DFT-r2SCAN gives Ag5Au4Sn (P-1) a states at Fermi level with spin-orbit coupling of 0.29 per eV per atom.
DFT-r2SCAN gives Y3Ir2Si2 (Pbcm) a states at Fermi level with spin-orbit coupling of 0.49 per eV per atom and a cohesive energy with spin-orbit coupling of 5.95 eV/atom.